Calculated properties

formula  theory  remark  result
ligand dissociation on Al/Co-terminated CoAl(110) (*Al(CH₃CH(CH₂)CH₃)(Cp) → *Al(Cp) + *CH₃CH(CH₂)CH₃)  r2SCAN+rVV10//rev-vdW-DF2  the same calculation in rev-vdW-DF2 missed its lab check; the program warned about an electronic state; a much lower path may exist; the slab's lower magnetic state isn't used  activation barrier from the adsorbed reactant 1.76 eV
surface decomposition of CH₃OH* to CH₃O* + H* on the Si termination of CoSi₂(111)  rev-vdW-DF2  this method missed its lab check  activation barrier from the adsorbed reactant 0.32 eV; energy of the transition state relative to the gas-phase reactant -0.24 eV